First-principles data

compound & case & method & summed spin population Σρ(Hf) [electrons] & summed spin population Σρ(La) [electrons] & summed spin population Σρ(O) [electrons] \\
\hline
baddeleyite-type HfO$_{2}$ & Hf-site La, charge state 0, total spin 1/2, approximate point group C1 & hybrid DFT (HSE06) & -0.03 & 0.02 & 1.00 \\